Relaxed structures from a DFT study of the reaction N-SiH2(NHtBu)* + H → N-SiH(NHtBu)* + H2 (hydrogen abstraction by a radical; following N-H* + SiH2(NHtBu)2 → N-SiH2(NHtBu)* + tBuNH2; the grafted Si is bonded to one NH of the surface) on β-Si3N4(0001) with 6.0 NH2 and 6.0 NH per nm²

They can include metastable forms, forms that only their symmetry keeps from distorting, and reference structures, such as a clean host or a free molecule. Many lattices were held, and may come from another functional. Learned potentials proposed many of the starting structures, and made any amorphous part.

A slab (4 C, 56 H, 70 N and 46 Si atoms), relaxed in r2SCAN+rVV10 with the first 60 atoms held:
176
Lattice="13.1581 0 0 -6.5791 11.3953 0 0 0 27.5" pbc="T T F"
H 10.907 0.976 6
H 6.859 1.361 6
H 1.971 1.461 6
H 4.328 4.775 6
H 0.28 5.159 6
H 8.55 5.26 6
H -2.251 8.573 6
H 6.859 8.958 6
H 1.971 9.058 6
H 4.546 1.866 6.36
H -0.657 2.727 6.36
H 9.269 3.005 6.359
H -2.033 5.664 6.36
H 5.922 6.525 6.36
H 2.689 6.803 6.359
H 4.546 9.463 6.36
H -0.657 10.323 6.36
H -3.89 10.602 6.359
N 8.772 0 7.197
Si 10.487 0.212 7.197
Si 7.731 1.379 7.197
Si 1.52 2.207 7.197
N -0.203 2.392 7.197
N 4.609 2.426 7.197
N 8.752 2.779 7.197
N 2.193 3.798 7.197
Si 3.908 4.011 7.197
Si 1.152 5.177 7.197
Si 8.099 6.006 7.197
N -1.97 6.225 7.197
N 6.376 6.191 7.197
N 2.173 6.577 7.197
N -4.386 7.597 7.197
Si -2.672 7.809 7.197
Si 7.731 8.975 7.197
Si 1.52 9.804 7.197
N -0.203 9.989 7.197
N 4.609 10.023 7.197
N -4.406 10.375 7.197
N 4.386 0 8.649
N 10.985 1.02 8.649
N 1.97 1.372 8.649
N 6.783 1.406 8.649
Si 5.059 1.591 8.649
Si -1.152 2.42 8.649
Si 9.251 3.586 8.649
N -2.193 3.799 8.649
N 4.406 4.818 8.649
N 0.203 5.205 8.649
N 8.549 5.171 8.649
Si -1.52 5.389 8.649
Si 5.427 6.218 8.649
Si 2.672 7.384 8.649
N 4.386 7.597 8.649
N -2.173 8.617 8.649
N 1.97 8.969 8.649
N 6.782 9.003 8.649
Si 5.059 9.188 8.649
Si -1.152 10.017 8.649
Si -3.908 11.183 8.649
Si 10.492 0.2 10.101
Si 7.738 1.389 10.103
Si 1.506 2.208 10.101
N -0.219 2.392 10.092
N 4.618 2.413 10.094
N 8.76 2.792 10.094
N 2.193 3.799 10.131
Si 3.914 3.998 10.101
Si 1.159 5.189 10.1
Si 8.086 6.007 10.102
N -1.963 6.212 10.093
N 6.36 6.191 10.094
N 2.183 6.59 10.095
N -4.386 7.597 10.132
Si -2.665 7.798 10.101
Si 7.738 8.987 10.102
Si 1.505 9.802 10.103
N -0.219 9.987 10.094
N 4.616 10.01 10.094
N -4.399 10.389 10.094
N 2.193 11.393 10.134
N 4.386 0 11.645
N 10.989 1.004 11.552
N 1.954 1.375 11.553
N 6.797 1.419 11.556
Si 5.078 1.585 11.555
Si -1.163 2.409 11.553
Si 9.244 3.6 11.557
N -2.194 3.799 11.646
N 4.412 4.802 11.554
N 0.214 5.224 11.552
N 8.53 5.174 11.555
Si -1.508 5.386 11.554
Si 5.417 6.207 11.555
Si 2.668 7.397 11.557
N -2.168 8.601 11.555
N 1.947 8.967 11.56
N 6.793 9.017 11.555
Si 5.074 9.186 11.555
Si -1.163 10.006 11.555
Si -3.911 11.198 11.555
N 4.386 7.598 11.652
N -0.153 2.423 12.93
N 4.565 2.45 12.935
N 8.75 2.727 12.938
N 6.421 6.222 12.938
N -2.027 6.251 12.935
N 2.187 6.51 12.947
N -0.158 10.023 12.936
N 4.562 10.058 12.935
N -4.406 10.323 12.937
Si 10.476 0.238 13.02
Si 7.719 1.367 13.025
Si 1.539 2.206 13.016
Si 3.901 4.019 13.014
Si 1.14 5.15 13.013
Si 8.115 6.008 13.018
Si -2.685 7.827 13.017
Si 7.721 8.962 13.018
Si 1.535 9.811 13.021
N 8.771 0.002 13.192
N 2.196 3.796 13.179
N 8.768 7.599 13.182
H 4.153 1.816 13.622
H 9.51 2.674 13.619
H -0.486 3.113 13.606
H -2.463 5.617 13.607
H 2.985 6.387 13.578
H 6.085 6.908 13.616
H 4.18 9.422 13.631
H -3.647 10.274 13.619
H -0.496 10.708 13.615
H 1.968 7.946 14.329
N 10.92 1.163 14.406
N 6.716 1.29 14.422
N 2.102 1.378 14.424
N 4.341 4.93 14.416
N 0.111 5.059 14.393
N 8.679 5.176 14.423
N -2.243 8.733 14.42
N 6.717 8.894 14.426
N 2.036 8.958 14.432
H 11.902 1.381 14.514
H 5.322 5.145 14.534
H -0.584 5.785 14.503
H -1.263 8.953 14.54
H 1.79 0.426 14.561
H 6.056 2.035 14.591
H 8.378 4.22 14.554
H 6.07 9.658 14.573
H 10.519 0.827 15.273
H 7.162 0.964 15.27
H 2.038 1.917 15.278
H 3.927 4.597 15.277
H 0.579 4.856 15.266
H 8.616 5.708 15.281
H -2.654 8.401 15.283
H 7.218 8.671 15.277
H 0.21 7.511 15.883
Si 2.313 9.585 16
H 3.632 10.27 16.125
H 2.187 5.923 16.22
H 1.263 10.6 16.309
C 0.118 7.599 16.968
N 2.415 8.385 17.216
H -0.269 8.596 17.203
C 2.005 5.98 17.297
H -0.614 6.861 17.307
H 1.311 5.185 17.593
C 1.46 7.367 17.659
H 3.321 8.279 17.65
H 2.958 5.802 17.808
C 1.278 7.467 19.176
H 0.877 8.447 19.445
H 0.596 6.695 19.544
H 2.238 7.341 19.686

A slab (4 C, 56 H, 70 N and 46 Si atoms), relaxed in r2SCAN+rVV10 with the first 60 atoms held:
176
Lattice="13.1581 0 0 -6.5791 11.3953 0 0 0 27.5" pbc="T T F"
H 10.907 0.976 6
H 6.859 1.361 6
H 1.971 1.461 6
H 4.328 4.775 6
H 0.28 5.159 6
H 8.55 5.26 6
H -2.251 8.573 6
H 6.859 8.958 6
H 1.971 9.058 6
H 4.546 1.866 6.36
H -0.657 2.727 6.36
H 9.269 3.005 6.359
H -2.033 5.664 6.36
H 5.922 6.525 6.36
H 2.689 6.803 6.359
H 4.546 9.463 6.36
H -0.657 10.323 6.36
H -3.89 10.602 6.359
N 8.772 0 7.197
Si 10.487 0.212 7.197
Si 7.731 1.379 7.197
Si 1.52 2.207 7.197
N -0.203 2.392 7.197
N 4.609 2.426 7.197
N 8.752 2.779 7.197
N 2.193 3.798 7.197
Si 3.908 4.011 7.197
Si 1.152 5.177 7.197
Si 8.099 6.006 7.197
N -1.97 6.225 7.197
N 6.376 6.191 7.197
N 2.173 6.577 7.197
N -4.386 7.597 7.197
Si -2.672 7.809 7.197
Si 7.731 8.975 7.197
Si 1.52 9.804 7.197
N -0.203 9.989 7.197
N 4.609 10.023 7.197
N -4.406 10.375 7.197
N 4.386 0 8.649
N 10.985 1.02 8.649
N 1.97 1.372 8.649
N 6.783 1.406 8.649
Si 5.059 1.591 8.649
Si -1.152 2.42 8.649
Si 9.251 3.586 8.649
N -2.193 3.799 8.649
N 4.406 4.818 8.649
N 0.203 5.205 8.649
N 8.549 5.171 8.649
Si -1.52 5.389 8.649
Si 5.427 6.218 8.649
Si 2.672 7.384 8.649
N 4.386 7.597 8.649
N -2.173 8.617 8.649
N 1.97 8.969 8.649
N 6.782 9.003 8.649
Si 5.059 9.188 8.649
Si -1.152 10.017 8.649
Si -3.908 11.183 8.649
Si 10.492 0.201 10.1
Si 7.739 1.389 10.101
Si 1.506 2.208 10.101
N -0.218 2.393 10.093
N 4.617 2.413 10.094
N 8.76 2.791 10.094
N 2.192 3.799 10.131
Si 3.913 3.998 10.101
Si 1.159 5.19 10.101
Si 8.085 6.006 10.101
N -1.962 6.211 10.094
N 6.36 6.191 10.094
N 2.181 6.591 10.096
N -4.385 7.596 10.13
Si -2.665 7.797 10.1
Si 7.739 8.987 10.1
Si 1.505 9.802 10.105
N -0.219 9.988 10.094
N 4.616 10.01 10.093
N -4.399 10.389 10.093
N 2.193 11.393 10.13
N 4.384 0.001 11.645
N 10.991 1.003 11.551
N 1.953 1.376 11.554
N 6.795 1.421 11.554
Si 5.077 1.587 11.556
Si -1.162 2.408 11.555
Si 9.246 3.601 11.556
N -2.193 3.798 11.648
N 4.411 4.801 11.555
N 0.215 5.222 11.555
N 8.53 5.174 11.555
Si -1.506 5.386 11.556
Si 5.417 6.206 11.555
Si 2.667 7.4 11.558
N -2.169 8.601 11.553
N 1.946 8.97 11.565
N 6.795 9.014 11.553
Si 5.077 9.184 11.551
Si -1.165 10.007 11.553
Si -3.913 11.199 11.555
N 4.386 7.597 11.65
N -0.155 2.418 12.935
N 4.571 2.451 12.941
N 8.75 2.729 12.939
N 6.419 6.216 12.939
N -2.022 6.251 12.937
N 2.186 6.515 12.946
N -0.162 10.027 12.934
N 4.57 10.057 12.93
N -4.408 10.323 12.936
Si 10.477 0.234 13.015
Si 7.723 1.365 13.019
Si 1.538 2.206 13.017
Si 3.902 4.02 13.015
Si 1.145 5.153 13.016
Si 8.114 6.006 13.017
Si -2.688 7.825 13.013
Si 7.722 8.961 13.017
Si 1.531 9.818 13.027
N 8.775 0.004 13.163
N 2.198 3.795 13.177
N 8.767 7.596 13.177
H 4.152 1.817 13.624
H 9.51 2.678 13.62
H -0.494 3.096 13.621
H -2.456 5.618 13.612
H 2.974 6.409 13.59
H 6.084 6.903 13.616
H 4.228 9.415 13.64
H -3.649 10.273 13.619
H -0.501 10.712 13.612
H 1.85 7.961 14.348
N 10.912 1.133 14.421
N 6.734 1.276 14.431
N 2.103 1.376 14.424
N 4.334 4.933 14.42
N 0.134 5.074 14.413
N 8.68 5.177 14.423
N -2.247 8.74 14.41
N 6.722 8.887 14.425
H 5.316 5.142 14.549
H -0.558 5.804 14.519
H -1.264 8.956 14.512
N 1.981 8.968 14.46
H 1.793 0.423 14.556
H 11.89 1.34 14.565
H 6.072 2.021 14.599
H 8.376 4.222 14.558
H 6.082 9.65 14.596
H 10.458 0.83 15.273
H 7.23 1.01 15.272
H 2.03 1.911 15.28
H 3.911 4.6 15.277
H 0.63 4.912 15.28
H 8.622 5.711 15.28
H -2.636 8.395 15.278
H 7.214 8.63 15.271
H -0.176 7.471 16.038
Si 2.551 9.489 15.989
H 2.317 10.955 16.062
H 4.01 9.241 16.176
H -0.214 10.033 16.22
C -0.223 7.411 17.128
N 1.864 8.702 17.346
C -0.258 9.908 17.307
H 0.285 6.493 17.441
H -1.274 7.335 17.431
H -1.313 9.871 17.592
H 2.435 8.003 17.8
C 0.456 8.634 17.755
H 0.196 10.788 17.771
C 0.401 8.529 19.279
H 0.928 7.632 19.622
H -0.632 8.464 19.632
H 0.876 9.4 19.738

A slab (4 C, 56 H, 70 N and 46 Si atoms), relaxed in r2SCAN+rVV10 with the first 60 atoms held:
176
Lattice="13.1581 0 0 -6.5791 11.3953 0 0 0 27.5" pbc="T T F"
H 10.907 0.976 6
H 6.859 1.361 6
H 1.971 1.461 6
H 4.328 4.775 6
H 0.28 5.159 6
H 8.55 5.26 6
H -2.251 8.573 6
H 6.859 8.958 6
H 1.971 9.058 6
H 4.546 1.866 6.36
H -0.657 2.727 6.36
H 9.268 3.005 6.359
H -2.033 5.664 6.36
H 5.922 6.525 6.36
H 2.69 6.803 6.359
H 4.546 9.463 6.36
H -0.657 10.323 6.36
H -3.89 10.602 6.359
N 8.772 0 7.197
Si 10.487 0.212 7.197
Si 7.731 1.378 7.197
Si 1.52 2.207 7.197
N -0.203 2.392 7.197
N 4.609 2.426 7.197
N 8.752 2.779 7.197
N 2.193 3.798 7.197
Si 3.908 4.011 7.197
Si 1.152 5.177 7.197
Si 8.099 6.006 7.197
N -1.97 6.225 7.197
N 6.376 6.19 7.197
N 2.173 6.577 7.197
N -4.386 7.597 7.197
Si -2.672 7.809 7.197
Si 7.731 8.975 7.197
Si 1.52 9.804 7.197
N -0.203 9.989 7.197
N 4.609 10.023 7.197
N -4.406 10.375 7.197
N 4.386 0 8.649
N 10.985 1.02 8.649
N 1.97 1.372 8.649
N 6.782 1.406 8.649
Si 5.059 1.591 8.649
Si -1.152 2.42 8.649
Si 9.251 3.586 8.649
N -2.193 3.798 8.649
N 4.406 4.818 8.649
N 0.203 5.205 8.649
N 8.549 5.171 8.649
Si -1.52 5.39 8.649
Si 5.427 6.218 8.649
Si 2.672 7.384 8.649
N 4.386 7.597 8.649
N -2.173 8.617 8.649
N 1.97 8.969 8.649
N 6.782 9.003 8.649
Si 5.059 9.188 8.649
Si -1.152 10.017 8.649
Si -3.908 11.183 8.649
Si 10.492 0.201 10.101
Si 7.739 1.389 10.102
Si 1.505 2.208 10.102
N -0.219 2.392 10.095
N 4.618 2.413 10.095
N 8.76 2.792 10.094
N 2.192 3.799 10.132
Si 3.914 3.998 10.101
Si 1.158 5.189 10.101
Si 8.086 6.007 10.102
N -1.963 6.211 10.094
N 6.361 6.191 10.094
N 2.182 6.589 10.094
N -4.386 7.597 10.133
Si -2.665 7.797 10.101
Si 7.738 8.987 10.102
Si 1.505 9.803 10.102
N -0.219 9.988 10.093
N 4.617 10.01 10.095
N -4.4 10.39 10.095
N 2.193 11.393 10.131
N 4.385 0.003 11.645
N 10.99 1.002 11.554
N 1.951 1.376 11.556
N 6.797 1.417 11.553
Si 5.08 1.588 11.557
Si -1.164 2.407 11.557
Si 9.243 3.599 11.558
N 10.963 3.797 11.649
N 4.411 4.802 11.554
N 0.214 5.221 11.556
N 8.531 5.175 11.556
Si -1.507 5.384 11.556
Si 5.418 6.207 11.555
Si 2.67 7.399 11.553
N 4.388 7.599 11.649
N -2.169 8.601 11.555
N 1.946 8.967 11.559
N 6.796 9.017 11.557
Si 5.077 9.186 11.555
Si -1.166 10.008 11.551
Si -3.912 11.2 11.556
N -0.155 2.422 12.937
N 4.573 2.455 12.938
N 8.743 2.727 12.939
N -2.022 6.249 12.936
N 6.422 6.221 12.938
N 2.193 6.51 12.938
N -0.163 10.025 12.931
N 4.565 10.056 12.936
N -4.404 10.322 12.938
Si 10.473 0.234 13.02
Si 7.717 1.362 13.026
Si 1.539 2.207 13.019
Si 3.902 4.021 13.016
Si 1.145 5.154 13.015
Si 8.116 6.007 13.019
Si -2.684 7.824 13.016
Si 7.724 8.962 13.02
Si 1.528 9.814 13.017
N 2.197 3.796 13.18
N -4.387 7.598 13.184
N 2.193 11.392 13.178
H 4.175 1.822 13.632
H 9.5 2.678 13.624
H -0.496 3.098 13.622
H -2.447 5.616 13.616
H 2.985 6.4 13.578
H 6.083 6.903 13.618
H 4.201 9.417 13.639
H -3.647 10.28 13.623
H -0.502 10.716 13.604
H 1.848 7.918 14.278
N 10.902 1.153 14.415
N 6.739 1.265 14.431
N 2.103 1.377 14.427
N 4.333 4.939 14.416
N 0.143 5.097 14.421
N 8.677 5.174 14.425
N -2.226 8.723 14.423
N 1.976 8.921 14.425
N 6.721 8.893 14.428
H -0.533 5.842 14.532
H -1.236 8.913 14.52
H 1.785 0.426 14.561
H 11.881 1.361 14.558
H 8.371 4.219 14.555
H 5.313 5.146 14.556
H 6.08 9.66 14.584
H 6.087 1.995 14.67
H 7.139 0.774 15.224
H 10.456 0.843 15.269
H 2.032 1.915 15.281
H 3.886 4.643 15.274
H 0.645 4.925 15.283
H 8.614 5.705 15.284
H -2.621 8.364 15.284
H 7.218 8.656 15.277
Si 2.352 9.403 16.011
H 3.64 10.14 16.131
H 0.195 10.129 16.465
N 1.137 10.476 16.624
H 2.51 8.144 16.797
H 8.602 1.6 16.893
H 6.142 1.131 17.294
H 9.835 0.53 17.587
C 8.838 0.952 17.742
C 1.21 11.242 17.886
C 6.42 0.478 18.126
H -0.929 11.1 18.227
H 8.874 1.564 18.647
H 2.557 9.882 18.922
H 6.423 1.072 19.044
C 1.574 10.338 19.07
H 0.841 9.532 19.176
H 1.603 10.905 20.005

A slab (4 C, 56 H, 70 N and 46 Si atoms), relaxed in r2SCAN+rVV10 with the first 60 atoms held:
176
Lattice="13.1581 0 0 -6.5791 11.3953 0 0 0 27.5" pbc="T T F"
H 10.907 0.976 6
H 6.859 1.361 6
H 1.971 1.461 6
H 4.328 4.775 6
H 0.28 5.159 6
H 8.55 5.26 6
H -2.251 8.573 6
H 6.859 8.958 6
H 1.971 9.058 6
H 4.546 1.866 6.36
H -0.657 2.727 6.36
H 9.269 3.005 6.359
H -2.033 5.664 6.36
H 5.922 6.525 6.36
H 2.689 6.803 6.359
H 4.546 9.463 6.36
H -0.657 10.323 6.36
H -3.89 10.602 6.359
N 8.772 0 7.197
Si 10.487 0.212 7.197
Si 7.731 1.379 7.197
Si 1.52 2.207 7.197
N -0.203 2.392 7.197
N 4.609 2.426 7.197
N 8.752 2.779 7.197
N 2.193 3.798 7.197
Si 3.908 4.011 7.197
Si 1.152 5.177 7.197
Si 8.099 6.006 7.197
N -1.97 6.225 7.197
N 6.376 6.191 7.197
N 2.173 6.577 7.197
N -4.386 7.597 7.197
Si -2.672 7.809 7.197
Si 7.731 8.975 7.197
Si 1.52 9.804 7.197
N -0.203 9.989 7.197
N 4.609 10.023 7.197
N -4.406 10.375 7.197
N 4.386 0 8.649
N 10.985 1.02 8.649
N 1.97 1.372 8.649
N 6.783 1.406 8.649
Si 5.059 1.591 8.649
Si -1.152 2.42 8.649
Si 9.251 3.586 8.649
N -2.193 3.799 8.649
N 4.406 4.818 8.649
N 0.203 5.205 8.649
N 8.549 5.171 8.649
Si -1.52 5.389 8.649
Si 5.427 6.218 8.649
Si 2.672 7.384 8.649
N 4.386 7.597 8.649
N -2.173 8.617 8.649
N 1.97 8.969 8.649
N 6.782 9.003 8.649
Si 5.059 9.188 8.649
Si -1.152 10.017 8.649
Si -3.908 11.183 8.649
N 8.772 -0.001 10.132
Si 10.493 0.2 10.102
Si 7.739 1.391 10.102
Si 1.505 2.208 10.101
N -0.219 2.392 10.094
N 4.617 2.414 10.093
N 8.761 2.792 10.094
N 2.193 3.799 10.131
Si 3.914 3.998 10.1
Si 1.159 5.189 10.102
Si 8.086 6.007 10.101
N -1.961 6.212 10.094
N 6.361 6.191 10.094
N 2.183 6.59 10.094
N -4.386 7.598 10.132
Si -2.665 7.797 10.102
Si 7.738 8.988 10.102
Si 1.505 9.804 10.101
N -0.219 9.989 10.092
N 4.617 10.009 10.096
N -4.4 10.39 10.093
N 4.383 0.002 11.639
N 10.992 1 11.557
N 1.949 1.377 11.556
N 6.795 1.424 11.554
Si 5.076 1.586 11.553
Si -1.163 2.408 11.556
Si 9.247 3.602 11.556
N -2.192 3.799 11.646
N 4.414 4.8 11.555
N 0.217 5.222 11.557
N 8.532 5.175 11.555
Si -1.504 5.386 11.556
Si 5.419 6.206 11.555
Si 2.67 7.399 11.554
N -2.166 8.6 11.555
N 1.949 8.97 11.557
N 6.795 9.02 11.556
Si 5.075 9.184 11.557
Si -1.166 10.008 11.551
Si -3.913 11.2 11.554
N 4.388 7.596 11.65
N -0.157 2.425 12.937
N 4.559 2.445 12.934
N 8.755 2.727 12.937
N 6.426 6.224 12.935
N -2.016 6.252 12.936
N 2.189 6.515 12.941
N -0.162 10.032 12.928
N 4.552 10.047 12.938
N -4.4 10.324 12.937
Si 10.474 0.231 13.022
Si 7.721 1.369 13.02
Si 1.536 2.209 13.019
Si 3.901 4.017 13.013
Si 1.145 5.157 13.019
Si 8.121 6.009 13.018
Si -2.677 7.826 13.019
Si 7.729 8.962 13.016
Si 1.53 9.816 13.012
N 8.769 0.004 13.178
N 2.196 3.798 13.183
N -4.383 7.599 13.181
H 4.139 1.812 13.616
H 9.512 2.677 13.62
H -0.498 3.102 13.62
H -2.433 5.618 13.62
H 2.971 6.421 13.593
H 6.091 6.911 13.613
H 4.163 9.414 13.635
H -3.638 10.273 13.615
H -0.502 10.709 13.613
H 1.775 7.958 14.333
N 10.915 1.132 14.424
N 6.722 1.297 14.424
N 2.099 1.376 14.424
N 4.355 4.923 14.413
N 0.143 5.097 14.424
N 8.68 5.176 14.424
N -2.237 8.729 14.423
N 6.723 8.895 14.421
N 1.985 8.953 14.437
H 1.795 0.42 14.549
H 5.339 5.135 14.518
H 11.895 1.344 14.553
H 6.049 2.037 14.567
H 8.375 4.221 14.558
H -0.521 5.849 14.552
H -1.261 8.954 14.561
H 6.067 9.652 14.556
H 10.486 0.797 15.278
H 7.195 1.043 15.281
H 2.027 1.905 15.283
H 3.958 4.58 15.279
H 0.637 4.894 15.283
H 8.627 5.71 15.281
H -2.67 8.417 15.282
H 7.214 8.676 15.278
H 4.079 7.52 15.581
Si 1.807 9.535 16.041
H 2.75 10.678 16.213
H 0.442 10.056 16.357
H 2.521 5.769 16.51
C 4.336 7.812 16.601
H 4.587 8.879 16.606
H 5.234 7.258 16.89
N 2.018 8.299 17.204
C 2.845 6.028 17.521
C 3.201 7.516 17.577
H 3.701 5.402 17.793
H 1.251 8.167 17.849
H 2.027 5.801 18.213
C 3.635 7.891 18.998
H 3.903 8.95 19.044
H 4.497 7.298 19.319
H 2.82 7.715 19.709

A slab (4 C, 57 H, 70 N and 46 Si atoms, net moment 1 μB), relaxed in r2SCAN+rVV10 with the first 60 atoms held:
177
Lattice="13.1581 0 0 -6.5791 11.3953 0 0 0 27.5" pbc="T T F"
H 10.907 0.976 6
H 6.859 1.361 6
H 1.971 1.461 6
H 4.328 4.775 6
H 0.28 5.159 6
H 8.55 5.26 6
H -2.251 8.573 6
H 6.859 8.958 6
H 1.971 9.058 6
H 4.546 1.866 6.36
H -0.657 2.727 6.36
H 9.268 3.005 6.359
H -2.033 5.664 6.36
H 5.922 6.525 6.36
H 2.69 6.803 6.359
H 4.546 9.463 6.36
H -0.657 10.323 6.36
H -3.89 10.602 6.359
N 8.772 0 7.197
Si 10.487 0.212 7.197
Si 7.731 1.378 7.197
Si 1.52 2.207 7.197
N -0.203 2.392 7.197
N 4.609 2.426 7.197
N 8.752 2.779 7.197
N 2.193 3.798 7.197
Si 3.908 4.011 7.197
Si 1.152 5.177 7.197
Si 8.099 6.006 7.197
N -1.97 6.225 7.197
N 6.376 6.19 7.197
N 2.173 6.577 7.197
N -4.386 7.597 7.197
Si -2.672 7.809 7.197
Si 7.731 8.975 7.197
Si 1.52 9.804 7.197
N -0.203 9.989 7.197
N 4.609 10.023 7.197
N -4.406 10.375 7.197
N 4.386 0 8.649
N 10.985 1.02 8.649
N 1.97 1.372 8.649
N 6.782 1.406 8.649
Si 5.059 1.591 8.649
Si -1.152 2.42 8.649
Si 9.251 3.586 8.649
N -2.193 3.798 8.649
N 4.406 4.818 8.649
N 0.203 5.205 8.649
N 8.549 5.171 8.649
Si -1.52 5.39 8.649
Si 5.427 6.218 8.649
Si 2.672 7.384 8.649
N 4.386 7.597 8.649
N -2.173 8.617 8.649
N 1.97 8.969 8.649
N 6.782 9.003 8.649
Si 5.059 9.188 8.649
Si -1.152 10.017 8.649
Si -3.908 11.183 8.649
Si 10.493 0.2 10.103
Si 7.738 1.39 10.102
Si 1.505 2.208 10.102
N -0.22 2.391 10.094
N 4.618 2.414 10.093
N 8.761 2.792 10.093
N 2.192 3.799 10.131
Si 3.914 3.998 10.101
Si 1.159 5.189 10.102
Si 8.086 6.008 10.101
N -1.962 6.211 10.094
N 6.36 6.19 10.094
N 2.182 6.59 10.095
N -4.386 7.598 10.132
Si -2.665 7.798 10.102
Si 7.738 8.989 10.102
Si 1.505 9.804 10.101
N -0.219 9.988 10.093
N 4.617 10.009 10.096
N -4.401 10.391 10.094
N 2.193 11.394 10.132
N 4.383 0.002 11.638
N 10.991 0.999 11.558
N 1.949 1.378 11.557
N 6.796 1.423 11.555
Si 5.076 1.587 11.554
Si -1.163 2.407 11.556
Si 9.248 3.603 11.554
N -2.192 3.798 11.644
N 4.412 4.801 11.555
N 0.217 5.222 11.556
N 8.532 5.175 11.554
Si -1.503 5.385 11.555
Si 5.418 6.205 11.555
Si 2.669 7.398 11.555
N -2.168 8.6 11.555
N 1.95 8.97 11.558
N 6.795 9.019 11.558
Si 5.075 9.184 11.558
Si -1.168 10.008 11.551
Si -3.914 11.201 11.555
N 4.387 7.596 11.65
N -0.157 2.422 12.937
N 4.564 2.448 12.936
N 8.757 2.727 12.935
N -2.018 6.249 12.935
N 6.426 6.224 12.935
N 2.187 6.516 12.943
N -0.163 10.031 12.927
N 4.552 10.047 12.939
N -4.402 10.325 12.938
Si 10.474 0.23 13.024
Si 7.724 1.37 13.018
Si 1.536 2.208 13.022
Si 3.901 4.018 13.014
Si 1.144 5.156 13.02
Si 8.12 6.009 13.018
Si -2.678 7.823 13.02
Si 7.728 8.962 13.018
Si 1.528 9.817 13.011
N 8.768 0.004 13.179
N 2.196 3.798 13.183
N -4.384 7.598 13.183
H 4.163 1.812 13.627
H 9.514 2.678 13.619
H -0.499 3.097 13.622
H -2.436 5.616 13.619
H 2.973 6.417 13.591
H 6.091 6.911 13.613
H 4.167 9.414 13.638
H -3.646 10.29 13.624
H -0.52 10.688 13.623
H 1.773 7.958 14.33
N 10.914 1.13 14.427
N 6.734 1.319 14.433
N 2.095 1.382 14.429
N 4.353 4.929 14.412
N 0.139 5.093 14.421
N 8.678 5.174 14.423
N -2.232 8.714 14.427
N 6.722 8.893 14.423
N 1.979 8.954 14.438
H 5.337 5.141 14.516
H 1.811 0.425 14.583
H 11.894 1.338 14.562
H 6.07 2.066 14.578
H 8.372 4.22 14.556
H -0.53 5.84 14.551
H -1.258 8.941 14.574
H 6.072 9.655 14.562
H 4.631 0.056 15.188
H 10.477 0.801 15.279
H 7.211 1.065 15.288
H 2.1 1.919 15.285
H 3.954 4.593 15.279
H 0.625 4.876 15.281
H 8.625 5.708 15.281
H -2.684 8.43 15.286
H 7.218 8.674 15.278
H 4.073 7.619 15.618
Si 1.756 9.549 16.032
H 2.679 10.708 16.21
H 0.377 10.054 16.309
H 2.477 5.84 16.403
C 4.296 7.864 16.659
H 4.548 8.929 16.719
H 5.182 7.294 16.951
N 1.962 8.336 17.218
C 2.767 6.045 17.438
C 3.129 7.527 17.582
H 3.611 5.401 17.705
H 1.179 8.183 17.837
H 1.925 5.79 18.09
C 3.519 7.825 19.033
H 3.793 8.878 19.143
H 4.366 7.208 19.348
H 2.682 7.618 19.707
